Computed values

Compound  Symmetry  Case  Functional  Distance of its best site from the core's centre [Å]
Ag  Fm-3m  Si on Ag's site at the 1/2⟨110⟩ edge dislocation, Burgers vector 1/2⟨110⟩, line along ⟨112⟩, glide plane (111), one defect per 9.9 Å of line  DFT-PBEsol  5.5